DFT results

At the LAK on r2SCAN geometries level, an O atom (neighbours In at 2.16 Å (which has 4 O), In at 2.31 Å (6 O), In at 2.33 Å (5 O), In at 2.59 Å (5 O), In at 2.62 Å (5 O); 2.99 Å from the defect) at an O vacancy (charge +1; the missing O was bonded to 3 In; nearest metals In at 2.2 Å, In at 2.3 Å, In at 2.8 Å, Zn at 3.6 Å and In at 3.7 Å) in amorphous mixed oxide of indium, gallium and zinc in the atomic proportions 10:1:1 (remark: a learned potential made the glass; it may ionize in a larger cell; this form is never the stable one in HSE06) shows a s-orbital spin population in the atom's PAW sphere of 0.009 electrons and a p-electron spin moment of the atom within its PAW sphere of 0.080 electrons.
At the DFT-r2SCAN level, an In atom (neighbours O at 2.10, 2.10, 2.13, 2.21 and 2.33 Å; nearest metal In at 2.99 Å; 1.94 Å from the defect) at an O vacancy with one H 3.0 Å away (charge 0; as H on metal; the missing O was bonded to 2 In, 1 Ga and 1 Zn; the metals nearest to the vacant site are In at 1.9 Å, In at 2.0 Å, In at 2.6 Å, In at 2.9 Å and In at 3.4 Å) in amorphous In-Ga-Zn oxide (In:Ga:Zn = 2:3:1) (remark: a learned potential made the glass; the structure isn't a minimum in HSE06; this form is never the stable one in HSE06) shows a s-orbital spin population in the atom's PAW sphere of 0.032 electrons, a p-electron spin moment of the atom within its PAW sphere of 0.039 electrons and a spin-up minus spin-down d occupation in the atom's PAW sphere of 0.011 electrons.
At the DFT-r2SCAN level, a Ga atom (neighbours O at 1.85 and 1.88 Å; H at 1.71 Å; nearest metal Ga at 3.01 Å; 1.71 Å from the defect) with the most spin in its sphere at an O vacancy holding one H (charge 0; as H on metal; the missing O was bonded to 3 Ga; nearest metals Ga at 1.9 Å, Ga at 2.2 Å, Ga at 2.3 Å, Ga at 3.0 Å and Ga at 3.5 Å) in am-Ga2O3 (remark: a learned potential made the glass; this form is never the stable one in HSE06) shows a s-orbital spin population in the atom's PAW sphere of 0.213 electrons, a p-electron spin moment of the atom within its PAW sphere of 0.128 electrons and a spin-up minus spin-down d occupation in the atom's PAW sphere of 0.001 electrons.
According to LAK on r2SCAN geometries, an O atom (neighbours Ga at 2.12 Å (which has 5 O), In at 2.12 Å (6 O), In at 2.17 Å (5 O), In at 2.18 Å (4 O); 3.75 Å from the defect) at an O vacancy with one H 2.6 Å away (charge 0; as H on metal; the missing O was bonded to 4 In; the metals nearest to the vacant site are In at 2.1 Å, In at 2.2 Å, In at 2.6 Å, In at 2.7 Å and Ga at 3.6 Å) in underdense amorphous InGaZnO4 of density 5.53 g/cm³ (remark: a learned potential made the glass; this form is never the stable one in HSE06) has a s-orbital spin population in the atom's PAW sphere of 0.004 electrons and a p-electron spin moment of the atom within its PAW sphere of 0.056 electrons.
According to LAK on r2SCAN geometries, an O atom (neighbours Ga at 1.86 Å (which has 4 O), Ga at 1.97 Å (4 O), Ga at 2.07 Å (5 O); 1.7 Å from the defect) at an O vacancy holding one H (charge 0; as H on metal; the missing O was bonded to 4 Ga; nearest metals Ga at 1.7 Å, Ga at 2.0 Å, Ga at 2.1 Å, Ga at 2.1 Å and Ga at 3.3 Å) in amorphous In-Ga mixed oxide with a molar In-to-Ga ratio of 1:2 (remark: a learned potential made the glass; this form is never the stable one in HSE06) has a s-orbital spin population in the atom's PAW sphere of 0.009 electrons and a p-electron spin moment of the atom within its PAW sphere of 0.085 electrons.
At the LAK on r2SCAN geometries level, a Zn atom (neighbours O at 1.91, 1.95, 1.96 and 2.13 Å; nearest metal Zn at 2.82 Å; 4.65 Å from the defect) at an O vacancy (charge +1; the missing O was bonded to 1 Ga and 2 Zn; nearest metals Ga at 1.6 Å, Zn at 1.9 Å, Zn at 2.1 Å, Ga at 2.9 Å and Zn at 3.4 Å) in amorphous Ga-Zn mixed oxide with a molar Ga-to-Zn ratio of 1:2 (remark: a learned potential made the glass; this form is never the stable one in HSE06) shows a s-orbital spin population in the atom's PAW sphere of 0.002 electrons, a p-electron spin moment of the atom within its PAW sphere of 0.002 electrons and a spin-up minus spin-down d occupation in the atom's PAW sphere of 0.001 electrons.
According to LAK on r2SCAN geometries, an O atom (neighbours Zn at 1.97 Å (which has 5 O), In at 2.20 Å (6 O), In at 2.27 Å (4 O), In at 2.28 Å (5 O); 3.11 Å from the defect) at an O vacancy holding one H (charge 0; as H on metal; the missing O was bonded to 2 In and 2 Zn; nearest metals Zn at 1.9 Å, In at 2.0 Å, In at 2.0 Å, Zn at 2.3 Å and Zn at 3.1 Å) in amorphous mixed oxide of indium, gallium and zinc in the atomic proportions 5:1:6 (remark: a learned potential made the glass; it may ionize in a larger cell; this form is never the stable one in HSE06) has a s-orbital spin population in the atom's PAW sphere of 0.009 electrons and a p-electron spin moment of the atom within its PAW sphere of 0.090 electrons.
According to LAK on r2SCAN geometries, a Zn atom (neighbours O at 1.93, 1.95, 2.02, 2.25 and 2.32 Å; nearest metal Ga at 2.99 Å; 5.19 Å from the defect) at an O vacancy holding one H (charge 0; as H on metal; the missing O was bonded to 2 Ga and 2 Zn; nearest metals Ga at 1.8 Å, Ga at 2.1 Å, Zn at 2.5 Å, Zn at 2.9 Å and Zn at 2.9 Å) in amorphous In-Ga-Zn oxide (In:Ga:Zn = 1:3:6) (remark: a learned potential made the glass; this form is never the stable one in HSE06) has a s-orbital spin population in the atom's PAW sphere of 0.003 electrons, a p-electron spin moment of the atom within its PAW sphere of 0.002 electrons and a spin-up minus spin-down d occupation in the atom's PAW sphere of 0.002 electrons.
At the HSE06 on r2SCAN geometries level, an O atom (neighbours Zn at 1.97 Å (which has 4 O), In at 2.09 Å (5 O), In at 2.09 Å (3 O); 3.5 Å from the defect) at an O vacancy with one H 4.2 Å away (charge 0; as H on metal; the missing O was bonded to 1 In and 2 Ga; the metals nearest to the vacant site are In at 1.9 Å, Zn at 2.0 Å, In at 2.4 Å, In at 2.5 Å and Ga at 3.4 Å) in amorphous mixed oxide of indium, gallium and zinc in the atomic proportions 4:1:1 (remark: a learned potential made the glass; the structure isn't a minimum in HSE06; this form is never the stable one in HSE06) shows a s-orbital spin population in the atom's PAW sphere of 0.005 electrons and a p-electron spin moment of the atom within its PAW sphere of 0.061 electrons.
According to LAK on r2SCAN geometries, a Zn atom (neighbours O at 1.87 and 1.99 Å; nearest metal Zn at 2.98 Å; 3.3 Å from the defect) with the most spin in its sphere at an O vacancy holding one H (charge 0; as H on metal; the missing O was bonded to 2 Ga and 1 Zn; nearest metals Ga at 1.7 Å, Zn at 2.0 Å, Ga at 2.9 Å, Zn at 3.0 Å and Zn at 3.3 Å) in amorphous Ga-Zn mixed oxide with a molar Ga-to-Zn ratio of 1:5 (remark: a learned potential made the glass; it may ionize in a larger cell; this form is never the stable one in HSE06) has a s-orbital spin population in the atom's PAW sphere of 0.147 electrons, a p-electron spin moment of the atom within its PAW sphere of 0.065 electrons and a spin-up minus spin-down d occupation in the atom's PAW sphere of -0.005 electrons.
According to LAK on r2SCAN geometries, a Ga atom (neighbours O at 1.83, 1.83, 1.86 and 1.87 Å; nearest metal In at 2.97 Å; 3.98 Å from the defect) at an O vacancy holding one H (charge 0; as H on metal; the missing O was bonded to 1 In and 2 Ga; nearest metals Ga at 1.7 Å, In at 2.2 Å, Ga at 2.9 Å, Ga at 3.2 Å and Ga at 3.6 Å) in amorphous mixed oxide of indium, gallium and zinc in the atomic proportions 1:4:1 (remark: a learned potential made the glass; it may ionize in a larger cell; this form is never the stable one in HSE06) has a s-orbital spin population in the atom's PAW sphere of 0.006 electrons, a p-electron spin moment of the atom within its PAW sphere of 0.004 electrons and a spin-up minus spin-down d occupation in the atom's PAW sphere of 0.000 electrons.